Q: What does PET-OMat-S (machine-learned potential) give for SnPt3Ge2 (P6/mmm) (remark: doubtful: it relaxed to a cell whose proportions differ from the given one's by over 8%)?
A: The elastic constant C44 is 31.24 GPa and the Poisson's ratio (Hill average) is 0.444.

Task: estimate the MS-PBEl result for LiZrCu4 (F-43m) (shear strain of +1.5% between the [110] and [001] directions).
Answer: density of states within about 0.2 eV of the Fermi level 0.567 states/eV per atom